When MgCdAgInS₄ (space group Cm) (+1.8% [001]/[010] shear strain) is calculated with DFT (PBEsol), the onset of strong absorption (10 per μm) is 2.819 eV, the reflectance at 589 nm is 21.11 %, the refractive index at 589 nm is 2.669, the extinction coefficient at 589 nm is 0.264, the refractive index at 193 nm is 2.313 and the extinction coefficient at 193 nm is 1.646.

When Xe (solid, Fm-3m) at ambient pressure is measured, the band gap is 9.28 eV (exciton absorption spectrum). We ran HSE06+D3 on Xe (space group Fm-3m) (at 4.5 GPa) and found that its calculated smallest direct gap is 7.734 eV and its hole mass (harmonic mean over directions) is 0.778 m_e.